{"formula": "amorphous In-Ga-Zn-O (In:Ga:Zn = 2:1:3)", "case": "Zn atom (bonded to 4 O; 3.11 Å from the defect) at interstitial H (charge +1; as a hydroxyl; nearest metals In at 2.5 Å, In at 2.7 Å, In at 2.8 Å, Zn at 2.9 Å and Zn at 3.1 Å)", "xc": "DFT (r2SCAN)", "remark": "such values missed their lab check; a learned potential made the glass", "C_Q (e²qQ/h) of ⁶⁷Zn [MHz]": 17.2, "electric-field-gradient (EFG) asymmetry η": 0.87}
{"formula": "parallel bilayer of H-WTe2 midway between AbA BcB and AbA CaC stacking", "case": "stacking listed bottom to top, anions in uppercase", "xc": "optB86b-vdW", "remark": "not checked against measurements; sensitive to the choice of valence shells", "total energy referenced to the AbA BcB-stacked structure [meV per unit cell]": 21.11, "vertical distance between the nearest atomic planes of adjacent layers [Å]": 3.615}
{"formula": "amorphous InGaZnO4 with a surface OH density of 6.9 nm⁻²", "case": "gain peak (mostly the O-H stretch of weakly hydrogen-bonded OH bonded to two Zn) in the infrared difference spectrum (after less before, reacting groups only, field normal to the surface, 20 cm-1 line width) of the step O-AlCl2* + H2O → O-AlCl(OH)* + HCl (earlier: AlCl3 monomer binds at O-H and loses Cl as HCl), simulation cell of 1.2 nm²", "xc": "r2SCAN+rVV10", "remark": "such values missed their lab check in r2SCAN+rVV10; one small patch, and a learned potential made the glass; noisy force constants; the product may have lower forms", "band position (harmonic approximation) [cm⁻¹]": 3733}
{"formula": "(101)-oriented α-cristobalite SiO2 with a single-silanol surface concentration of 4.9 × 10¹⁴ cm⁻²", "case": "C atom (in CH5InN; bonded to 3 H and In) of the adsorbed product of the step O-InMe2* + NH3 → O-InMe(NH2)* + CH4 (earlier: InMe3 binds at O-H and loses Me as CH4), adsorbate coverage of 0.61 per nm²", "xc": "HSE06 ΔSCF on r2SCAN+rVV10 geometries", "remark": "not checked against measurements; the product may have lower forms", "shift in carbon 1s binding energy from that of carbon bonded to 3 H and In in trimethylindium vapour [eV]": 0.76}
{"formula": "restructured form of adsorbate-free C54-TiSi2(001) after adsorbing 0.6 I per nm²", "case": "reaction HI(g) → I(surface) + 1/2 H2(g), cell area 1.57 nm²", "xc": "rev-vdW-DF2//r2SCAN+rVV10", "remark": "not checked against measurements", "coverage-averaged reaction energy, 0 → this coverage [eV]": -1.93}
{"formula": "antipolar Pbca phase of ZrO2 with In substituted on 6.25% of the cation sites and 1.56% of the O sites vacant for charge compensation", "case": "in-plane cell vectors of the polar phase's (111) plane scaled by -2% biaxial strain, own orientation of lowest energy, one special quasi-random Zr30In2O63 cell", "xc": "DFT (r2SCAN)", "remark": "not checked against measurements", "smallest of the three pseudocubic lattice parameters [Å]": 5.027, "intermediate edge length of the pseudocubic cell [Å]": 5.082, "longest cell edge in the pseudocubic setting [Å]": 5.233}
{"formula": "CaO", "sg": "Fm-3m", "case": "(100) surface, 16.8 Å slab, relaxed in the 1×1 cell, cut between atomic planes 2.40 Å apart, with Ca and O outermost on both sides, for the Ca atom 2.37 Å below the outermost atom", "xc": "DFT (r2SCAN)", "outward relaxation relative to the bulk-terminated position [Å]": 0.00, "in-plane shift Δr∥ from the bulk lattice site [Å]": 0.00, "QTAIM atomic charge [e]": 1.51, "shortest Ca-O interatomic distance [Å]": 2.342}
{"formula": "fluorine interstitial near the heterointerface of an amorphous Al2O3 film on amorphous InGaZn4O7", "case": "distance to interface 1 = 0.1 Å, in a-Al2O3, local coordination 1 Al + 1 Zn at q = +1, 2 Al at q = -1", "xc": "hybrid DFT (HSE06)", "remark": "one site in one model; the defect moves or rebonds away from this site", "net magnetic moment (spin only) in charge state 0 [μ_B]": 1, "distance from the F atom to its nearest bonded neighbor, Al, in the 0 charge state [Å]": 1.894, "Q(F) from IAO analysis, charge state 0 [e]": -0.56, "highest Hirshfeld atomic spin density, on O, q = 0 [μ_B]": 0.69}
{"formula": "bare Co(0001)", "case": "surface Co atom (bonded to 9 Co, and to O of the adsorbate; 0.1 Å above the adsorbate-free surface's top heavy atom) beside reacted WOCl4 (split into Cl3OW (on Co) and Cl (on Co)), coverage 1.19 per nm²", "xc": "RPBE ΔSCF on r2SCAN+rVV10 geometries", "remark": "its lab check passed, but had no case like this; its calibration, in a metal, may not carry over; other products may be lower; about the mean of a spin-split line", "binding energy of the Co 2p3/2 photoemission line (zero at the Fermi level, calibrated using one measured line) [eV]": 778.19}
{"formula": "β-Si3N4", "sg": "P6_3/m, #176", "case": "Au interstitial, q = +1, w/o free-carrier scattering, directional avg.", "xc": "HSE06 (partly with r2SCAN force constants) + T-matrix and Boltzmann transport", "remark": "the same calculation in r2SCAN missed its lab check on dopants that give free carriers; the defect's scattering is probably a little low; this method makes the pure crystal's conductivity far too high; a defect's relative effect may be much too large", "defect density threshold for 10% suppression of κph at T = 300 K [cm^-3]": 5.9e+18, "defect density threshold for 50% suppression of κph at T = 300 K [cm^-3]": 1.5e+20}
{"formula": "diffusion of the O self-interstitial along the (001) twin boundary in monoclinic HfO2", "case": "charge -2", "xc": "DFT-PBEsol", "remark": "the same calculation in r2SCAN missed its lab check; no finite-size charge correction", "migration energy along [100] [eV]": 1.09, "migration energy along [010] [eV]": 1.09, "lowest activation energy for migration along the boundary minus that in the bulk [eV]": 0.87}
{"formula": "C-substituted perovskite SrZrO3 (1 C on Zr sites per 8 formula units)", "case": "zero-stress geometry, space group P1, pseudocubic a ≤ b ≤ c, one domain, T = 0 K, clamped lattice", "xc": "DFT-PBEsol", "remark": "not checked against measurements", "effective k value along c over ±1 MV/cm": 29.9, "ΔPc at 1 MV/cm (E ∥ c, stiffer sense) [μC/cm2]": 2.50, "charged energy density at 1 MV/cm along c, in the less polarisable sense [J/cm³]": 1.24, "induced polarization P_ind at E = 1 MV/cm (along c, softer polarity) [μC/cm2]": 2.62, "electrostatic energy density stored under a field of 1 MV/cm applied in the softer sense of the c axis [J/cm³]": 1.31}
{"formula": "In-Zn-O in the amorphous phase (In:Zn at. ratio 1:5)", "case": "Zn atom (bonded to 4 O; 3.07 Å from the defect) at interstitial H (charge +1; as a hydroxyl; nearest metals Zn at 2.3 Å, Zn at 2.4 Å, Zn at 2.5 Å, Zn at 2.6 Å and Zn at 3.1 Å)", "xc": "HSE06 on r2SCAN geometries", "remark": "such values missed their lab check; a learned potential made the glass", "C_Q (e²qQ/h) of ⁶⁷Zn [MHz]": 10.1}
{"formula": "zinc-blende GaP", "sg": "F-43m", "case": "Si on Ga's site next to a vacancy of Ga, charge +1, spin 3/2, about Cs symmetry, nucleus: P with 3 Ga at 2.35 to 2.36 Å, with the most spin", "xc": "PBEsol on HSE06 geometries", "remark": "the ground state is unsure; not a gapped ground state in this method; the isotropic part lacks core polarization; in a test radical the isotropic part was over 25% off the all-electron value", "A_iso(³¹P) [MHz]": 86.6, "dipolar ³¹P hyperfine coupling T (A∥ = A_iso + 2T) [MHz]": 53.4}
{"formula": "bilayer of α-In2Se3-type Al2Se3 (fourfold side down) in AbBcA CbBaC stacking", "case": "stacking listed bottom to top, anions in uppercase", "xc": "optB86b-vdW", "remark": "not checked against measurements; rough, as the gap is nearly or fully closed", "electrostatic potential offset between vacuum plateaus (top minus bottom) [mV]": -3316.5, "frequency of the shearing vibration between rigid layers [cm⁻¹]": 13.2, "rigid-layer breathing mode frequency [cm⁻¹]": 25.9}
{"formula": "the 180° domain wall on (010) in polar orthorhombic (Pca21) Hf0.944La0.028Ta0.028O2", "case": "with the tetragonal pattern kept and the polar layers in register, one random arrangement of 216 sites", "xc": "HSE06 on r2SCAN+rVV10 geometries", "remark": "not checked against measurements; its three steps pass no Ta", "mean DW motion barrier, flat wall, one step, O kept in its cation tetrahedron [mJ/m²]": 69}
{"formula": "C1 Hf1", "sg": "Fm-3m, #225", "case": "Al dissolved, chemical potentials bounded by the elemental phases or spontaneous vacancy formation, competing compounds not considered", "xc": "optB86b-vdW on r2SCAN geometries", "remark": "the same calculation in r2SCAN missed its lab check; this route is in doubt", "Hf-rich equilibrium activation enthalpy of diffusion via V_Hf, with its most stable site as the zero of energy [eV]": 12.01, "equilibrium activation energy for diffusion by the Hf vacancy mechanism, relative to its most stable site (C-rich limit) [eV]": 10.59}
{"formula": "tetragonal rutile SnO2", "case": "N incorporated on the O sublattice, total spin moment of 2 μB in the +3 charge state and 1 μB in the +2 charge state", "xc": "HISS", "remark": "it has rearranged away from the named sites; one charge is never the lowest (negative U)", "mass-weighted displacement ΔQ between charge states +3 and +2 [amu^½ Å]": 3.54, "largest single-atom relaxation between charge states +3 and +2 [Å]": 0.31}
{"formula": "SiMe3Cl adsorbed on Si(111), with one F on each top Si atom", "case": "coverage 0.87 per nm², intact", "xc": "r2SCAN+rVV10", "remark": "an idealized termination", "E_def(surface) [eV]": 0.01, "adsorbate deformation energy [eV]": 0.00, "interaction energy of adsorbate and substrate frozen in their adsorbed geometries [eV]": -0.28, "nonlocal dispersion component of E_ads [eV]": -0.22}
{"formula": "pristine palladium (111) substrate", "case": "Si atom (in Cl3Si; bonded to 3 Cl, and to 3 Pd of the surface) of reacted SiHCl3 (split into Cl3Si (on Pd) and H (on Pd)), adsorbate coverage of 0.95 per nm²", "xc": "r2SCAN on r2SCAN+rVV10 geometries", "remark": "other products may be lower", "Q_Bader of Si (ground state) [e]": 2.19, "Bader charge on Si in the core-hole state, including the charge of the hole [e]": 1.35, "Bader electrons gained by the adsorbate upon core-hole creation (overestimates the charge transfer)": 1.19}
{"formula": "4H-SiC", "sg": "P6_3mc, #186", "case": "complex formed by As incorporated on the Si sublattice and S incorporated on the C sublattice, 4H polytype, charge state +1, C_3v symmetry", "xc": "PBEsol at r2SCAN's lattice", "average S–Si bond length over 3 bonds to the defect S [Å]": 2.149}
{"formula": "amorphous In-Ga-Zn-O (In:Ga:Zn = 1:4:1)", "case": "O vacancy (charge +1; the missing O was bonded to 2 Ga and 1 Zn; nearest metals Ga at 1.7 Å, Ga at 2.5 Å, Zn at 2.6 Å, Ga at 2.9 Å and Ga at 3.5 Å)", "xc": "LAK on r2SCAN geometries", "remark": "not checked against measurements; a learned potential made the glass; it may ionize in a larger cell; this form is never the stable one in HSE06", "standard deviation σ of the entire In, Ga and H hyperfine pattern in ESR [mT]": 140.3, "rms width of the whole ESR spectrum from In, Ga and H hyperfine coupling with the dominant nucleus omitted [mT]": 16.5, "spin participation ratio (as a fraction of a cell of about 170 atoms)": 0.027}
{"formula": "the reaction SiH3CH3* → SiH2CH3* + H* on Si-terminated IrSi(011) (axes b < a < c) precovered with 2.5 CH2CHCH2 per nm²", "case": "1.57 nm² cell", "xc": "RPBE//rev-vdW-DF2", "remark": "not checked against measurements", "ΔEr (each adsorbed species calculated separately) [eV]": -1.19}
{"formula": "bixbyite In2O3", "case": "C interstitial, +4 charge state, excluding phonon scattering by free carriers", "xc": "HSE06 (partly with r2SCAN force constants) + T-matrix and Boltzmann transport", "remark": "the same calculation in r2SCAN missed its lab check on dopants that give free carriers; the defect's scattering is probably a little low; rough, as it's largely extrapolated to long waves", "lattice thermal conductivity at 300 K for a defect concentration of 1 × 10²¹ cm⁻³ [W/(m·K)]": 4.06}